RPBE predicts that the (110) surface of B2 CoGa (space group Pm-3m) (slab: large) has a RPBE adsorption energy of COOH of -0.60 eV, a RPBE adsorption energy of HCOO of -0.92 eV and an E_ads(COOH) − E_ads(HCOO) (RPBE) of 0.33 eV.
RPBE gives a (0001)-oriented GeSb surface (space group R-3m) (slab: large) a RPBE adsorption energy of COOH of -0.18 eV, a RPBE adsorption energy of HCOO of -0.59 eV and an E_ads(COOH) − E_ads(HCOO) (RPBE) of 0.42 eV.
RPBE gives a (0001)-oriented Nb2S6Ti surface (space group P63/mcm) (slab: large) a RPBE adsorption energy of COOH of 0.09 eV.
RPBE gives a (0001)-oriented AuNi8Sn4Te8 surface (space group P63/mmc) a RPBE adsorption energy of COOH of -0.48 eV, a RPBE adsorption energy of HCOO of -0.27 eV and an E_ads(COOH) − E_ads(HCOO) (RPBE) of -0.21 eV.
RPBE predicts that a (0001)-oriented NbS2Sb surface (space group R-3m) (slab: large) has a RPBE adsorption energy of COOH of 0.01 eV, a RPBE adsorption energy of HCOO of 1.02 eV and an E_ads(COOH) − E_ads(HCOO) (RPBE) of -1.010 eV.